Q: What does r2SCAN ΔSCF give for a defect pair of H at an interstitial site and a Zr atom occupying an Al lattice site in alpha-Al2O3 (charge 0, atom: Al with 1 H at 1.79 Å and 6 O at 1.89 to 2.05 Å, 1.8 Å from the defect) (remark: such values missed their lab check, which had only other elements)?
A: The Al 2p binding energy shift with respect to the pristine bulk is 0.11 eV, the Al 2p initial-state CLS vs. defect-free bulk is 0.25 eV and the final-state term of the Al 2p CLS (referenced to the defect-free bulk) is -0.14 eV.

Q: What does r2SCAN ΔSCF give for a Cd atom occupying an Al lattice site in aluminum nitride AlN (charge -1, atom: Al with 4 N at 1.83 to 1.91 Å, 3.1 Å from the defect) (remark: such values missed their lab check, which had only other elements)?
A: The Al 2p binding energy shift with respect to the pristine bulk is -0.67 eV, the Al 2p initial-state CLS vs. defect-free bulk is -0.66 eV and the final-state term of the Al 2p CLS (referenced to the defect-free bulk) is -0.01 eV.